According to HSE06 on r2SCAN geometries, a Zn atom (bonded to 4 O; 2.42 Å from the defect) at interstitial H (charge -1; as a hydroxyl; nearest metals Ga at 2.3 Å, Zn at 2.4 Å, In at 2.7 Å, Zn at 2.8 Å and In at 2.9 Å) in amorphous mixed oxide of indium, gallium and zinc in the atomic proportions 5:1:3 (remark: such values missed their lab check; a learned potential made the glass; it may ionize in a larger cell; metals trap two of the electrons, and in HSE06 such forms are almost never as stable as charge +1; includes a lasting rearrangement of the glass) has a zinc-67 quadrupolar coupling C_Q of 24.4 MHz.

According to r2SCAN with semicore states, a Zn atom (bonded to 4 O at 1.93 to 2.08 Å) in amorphous InZnO_x (In/Zn = 1/5) (undefected host, quenched structure no. 4) (remark: such values missed their lab check; a learned potential made the glass; the sign means little, as η is near 1) has a zinc-67 quadrupolar coupling C_Q of 24.7 MHz.